Calculated properties

DFT-r2SCAN gives MnPtCu2 (P4/mmm) a Poisson's ratio (Hill average) of 0.314, a longitudinal speed of sound in a polycrystal of 4.764 km/s, a transverse speed of sound in a polycrystal of 2.483 km/s and an elastic Debye temperature of 349.4 K.